{"formula": "barium scandium ruthenium oxide Ba2ScRuO6", "sg": "Fm-3m, #225", "case": "Vac_O^0, 30-site supercell", "xc": "PBEsol", "remark": "not the ground state", "electronic DOS in a window of about ±0.4 eV centered on the Fermi energy [states/eV per atom]": 0.281, "spin polarisation in the vicinity of the Fermi level [%]": -29.90, "net spin magnetization integrated over the cell [μ_B]": 8.991, "largest atomic spin magnetic moment [μ_B]": 1.781}